DFT results

| Formula | Space group | Method | Computed min. direct gap [eV] |
|---|---|---|---|
| Zn6HgS6Se | R3m, No. 160 | DD-r2SCANH+SOC | 2.270 |